DFT results

We ran r2SCAN+rVV10 on Th(NO3)2(OH)2·2H2O [C2/c] (remark: without LO-TO splitting) and found that its maximum zone-center phonon frequency (no LO-TO splitting) is 3656 1/cm.
We ran r²SCAN on LaMg2H7 [P4_12_12] (remark: without LO-TO splitting) and found that its maximum zone-center phonon frequency (no LO-TO splitting) is 1320 1/cm.
When monoclinic samarium molybdate is calculated with r²SCAN (remark: without LO-TO splitting), the maximum zone-center phonon frequency (no LO-TO splitting) is 933 1/cm.
We ran r2SCAN+rVV10 on AlSbSe4 [C2/m] (remark: without LO-TO splitting) and found that its maximum zone-center phonon frequency (no LO-TO splitting) is 334 1/cm.
When double perovskite La2CoFeO6 [R-3] is calculated with r2SCAN+U (remark: without LO-TO splitting), the maximum zone-center phonon frequency (no LO-TO splitting) is 676 1/cm.
When Sb2O2S [P2_1/m] is calculated with r2SCAN+rVV10 (remark: has imaginary modes; without LO-TO splitting), the maximum zone-center phonon frequency (no LO-TO splitting) is 619 1/cm.
When Na5OsO6 [C2/m] is calculated with PBEsol+U (remark: without LO-TO splitting), the maximum zone-center phonon frequency (no LO-TO splitting) is 724 1/cm.
When Ba3B6O11F2 [P21] is calculated with r²SCAN (remark: without LO-TO splitting), the maximum zone-center phonon frequency (no LO-TO splitting) is 1408 1/cm.